Task: estimate the r2SCAN+rVV10 result for HoIBr2 [C2/m].
Answer: volume 37 Å³/atom

Task: estimate the PBE result for Zr3Ir [Pm-3n].
Answer: density 9.74 g/cm³, cohesive energy 6.93 eV/atom and states at Fermi level 1.25 per eV per atom